r2SCAN+rVV10 run on gallium sesquisulfide (Ga2S3) in #166 finished: barrier height for layer gliding = 2.21 meV/Å²
r2SCAN run on TaCoB (tantalum cobalt boride) in #189 finished: magnetization M = 0.0 μB/atom
r2SCAN+U run on NaSr15Cu8O24 (sodium strontium copper oxide) in #5 finished: ρ_calc = 5.36 g cm⁻³, signed distance to the hull of all other phases (positive above) = 5 meV atom⁻¹
r2SCAN+rVV10 run on DyBr2Cl in #12 finished: atomic volume = 33 Å3/atom
r2SCAN+rVV10 run on Ba3PtO4 in I4/mmm finished: elastic shear modulus = 36 GPa, Young's modulus (Y) = 97 GPa
r2SCAN+rVV10 run on hexagonal GST124(0001) slab in #166 finished: surface energy σ = 0.2 J/m²
r2SCAN run on ScZr7 intermetallic in #187 finished: area-weighted mean surface energy from the Wulff construction = 1.77 J/m², dominant facet family's share of the equilibrium crystal shape (ECS) area = 47 %, flatness of the Wulff construction = 1, elongation of the Wulff polyhedron = 1.06, Wadell sphericity of the Wulff polyhedron = 0.97, formation energy at a particle size of 5 nm = 0.318 eV atom⁻¹
the study of doping limits (r2SCAN+rVV10, against HSE06's band edges) run on CaAl2O4 in P21/c finished: p-type pinning level E_pin − E_VBM = 1.55 eV, n-type doping limit below the conduction band minimum = 0.15 eV
RPBE run on WC-type ZrSe(10-10) slab, slab: large finished: energy of hydrogen adsorption with the revised Perdew–Burke–Ernzerhof (RPBE) functional = -1.17 eV
r2SCAN+rVV10 run on Zn2TeS in #8 finished: dominant facet family's share of the equilibrium crystal shape (ECS) area = 34 %, Wadell sphericity of the Wulff polyhedron = 0.90
r2SCAN run on La2Pd2Pb intermetallic in #127, neutral Pd vacancy defect finished: change in net magnetic moment per vacancy = 0.00 μ_B
r2SCAN run on Sb5Se8 in #216 finished: elastic shear modulus = 4 GPa, Young's modulus (Y) = 11 GPa